DFT results

Compound, System, Functional, Remark, Result
"Si(001)-(2×1):H surface, apart from the reacting sites", "reaction H* + Cl* → HCl(g) (recombinative desorption) at the two atoms of one dimer (Si-H and Ge-Cl), 2.36 nm² cell", RPBE//r2SCAN+rVV10, r2SCAN+rVV10 missed its lab check on barriers; no saddle was found, activation barrier 1.91 eV
antipolar orthorhombic (Pbca) Hf0.5Zr0.5O2 with Ce on 9.38% of the cation sites, "stress-free, one quasi-random Zr15Hf14Ce3O64 cell", HSE06 on r2SCAN+rVV10 geometries, not checked against measurements, computed band gap (counting any defect levels) 4.1 eV
HfO₂:Mg (9.38 cat%) in the monoclinic P21/c phase with compensating V_O on 4.69% of sites, "stress-free, one quasi-random Hf29Mg3O61 cell", HSE06 on r2SCAN+rVV10 geometries, not checked against measurements, computed band gap (counting any defect levels) 5.3 eV
TiN(100) (clean surface), "reaction WF6 → WF6* (between the inhibitors) at a full inhibitor layer of aniline (bound by aniline → C6H6N* + ½ H2; 4.5 per nm²), less one molecule per cell,, 1.78 nm² cell, gas at 10 Pa", transition-state theory on rev-vdW-DF2//r2SCAN+rVV10, "not checked against measurements; from a constrained structure, not a true saddle; the adsorbed precursor is ionized, so this holds only at about one per cell; the top may be a constrained point on the way into the layer; with estimated vibrations", log10 of the rate constant of the reaction from the adsorbed state in s⁻¹ (400 °C) 9.6
gaseous c-C4F8O, name: octafluorotetrahydrofuran, binary-encounter-Bethe (BEB) theory on Hartree-Fock orbitals with an ωB97M-V threshold, not checked against measurements; its ionization threshold is unsure, total electron-impact ionization cross section at 200 eV 12.4 Å²; total electron-impact ionization cross section at 500 eV 8.45 Å²; total electron-impact ionization cross section at 1000 eV 5.45 Å²
zinc blende SiC, "Si interstitial, 3C polytype, charge +1, spin 1/2, about Cs symmetry, nucleus: Si with 3 C at 1.77 to 1.98 Å and 4 Si at 2.14 to 2.39 Å, part of the defect, 2.14 Å from the atom with the most spin", PBEsol on HSE06 geometries, this charge is never the stable one; the state is in doubt; the isotropic part lacks core polarization, isotropic ²⁹Si hyperfine coupling a -7.42 MHz; axial ²⁹Si hyperfine coupling b (A∥ = a + 2b) -5.12 MHz
a shorted capacitor of tetragonal (P4mm) PbTiO3 (001) between SrO-ended SrRuO3(001) electrodes, "17 cation planes thick, ending in TiO2, at -2% biaxial strain, cubic perovskite SrRuO3 strained to fit the film, abrupt single-domain model", r2SCAN+rVV10, "the same calculation in HSE06 missed its lab check; sensitive to spin; carriers spilled into the film in r2SCAN+rVV10, so barriers and fields reflect a pinned band edge, not the interface", electron barrier (interface that the polarization points away from) 1.85 eV; electron barrier (interface that the polarization points toward) -0.49 eV; hole barrier (interface that the polarization points away from) 0.12 eV; hole barrier (interface that the polarization points toward) 2.45 eV
reaction Ir(acac)(CO)2* → Ir(acac)(CO)* + CO* on Al/Ir-terminated IrAl(110), acac: acetylacetonate, r2SCAN+rVV10//rev-vdW-DF2, this method puts whole depositions too far uphill, reaction energy (each species adsorbed separately) -0.71 eV
free pair of neutral rubidium and mercury atoms, "lowest electronic state found, the interaction energy over the bare nuclei's repulsion", scalar-relativistic r2SCAN, not checked against measurements, screening function (0.35 Å apart) 0.0827; screening function (0.4 Å apart) 0.0653; screening function (0.45 Å apart) 0.0517; screening function (0.5 Å apart) 0.0409; screening function (0.6 Å apart) 0.0265; screening function (0.7 Å apart) 0.0181
free-standing (111) slab of polar orthorhombic (Pca21) HfO₂ with 5 cation layers, "polar axis c, with 2 × (O replaced by 2 F) on each face per 45 Å² cell", r2SCAN on r2SCAN+rVV10 geometries, not checked against measurements, energy of the crystal that it was cut from relative to the bulk monoclinic (P21/c) phase 61.7 meV per cation
a-In–Ga–Zn–O with cation ratio In:Ga:Zn = 10:1:1, "In atom (bonded to 5 O; to 6 O without the defect; 2.30 Å from the defect) at an O vacancy (charge 0; the missing O was bonded to 4 In; nearest metals In at 1.9 Å, In at 2.1 Å, In at 2.3 Å, In at 2.3 Å and In at 3.4 Å)", HSE06 on r2SCAN geometries, "such values missed their lab check, which had only other elements; a learned potential made the glass", quadrupole coupling C_Q of ¹¹⁵In 292 MHz
initially clean Ni(100) after adsorption of 1.0 H atoms per nm², 0.96 nm² cell, RPBE//r2SCAN+rVV10, r2SCAN+rVV10 missed its lab check on level shifts, work function 4.79 eV; change in work function from the unmodified surface 0.01 eV
a-Al₂O₃ (7.2 OH/nm²), "H2 adsorbed on a full inhibitor layer of HCOOH (bound by HCOOH + OH* → CHO2* + H2O; 4.5 per nm²), 1.11 nm² cell, gas at 10 Pa", transition-state theory on rev-vdW-DF2//r2SCAN+rVV10, r2SCAN+rVV10 missed its lab check on layers' densities and losses; one patch of a glass that a learned potential made; the slab has a lower form, "log10 of the equilibrium fractional coverage by the intact molecule, ignoring reactions (250 °C) -7.7"
bare Mo(110) surface, "Mo(C6H6)2 adsorbed on a full inhibitor layer of butanethiol (bound by BuSH → C4H9S* + ½ H2; 5.9 per nm²), less one molecule per cell,, 1.54 nm² cell", transition-state theory on rev-vdW-DF2//r2SCAN+rVV10, not checked against measurements; a structure isn't fully relaxed; with estimated vibrations, Arrhenius activation energy of molecular desorption (250 °C) 0.41 eV; log10 of the rate constant of molecular desorption in s⁻¹ (150 °C) 11.5; log10 of the rate constant of molecular desorption in s⁻¹ (250 °C) 12.5; log10 of the rate constant of molecular desorption in s⁻¹ (350 °C) 13.1
amorphous SiO2 with 4.1 OH per nm², "etch step (*O)SiF3 + MeOH(g) → *OH + SiF3(OCH3)(g) (MeOH breaking the last Si-O back bond; once the site has reacted with 2 HF), at the Si that starts bonded to F at 1.56, F at 1.57, F at 1.57 and O at 1.60 Å, whose 1.60 Å bond breaks, 1.45 nm² cell", HSE06-D3(BJ)//r2SCAN+rVV10 with a ωB97M-V cluster correction, "not checked against measurements; one patch of a glass that a learned potential made; one site of one small amorphous model; the surface is metastable, as it has a lower form", "adsorption energy before reaction (negative if bound) -0.73 eV; reaction energy (from the separated reactants to the separated products) 0.32 eV; reaction energy (from the separated reactants to the adsorbed products, before desorption) -0.34 eV"
wurtzite AlN with Ca on 33.3% of the cation sites and Ta on 16.7% of the cation sites, "stress-free, one quasi-random Al24Ca16Ta8N48 cell", r2SCAN+rVV10, -, mean Born effective charge of N (perpendicular to c) -2.73 e; mean Born effective charge of N (along c) -2.82 e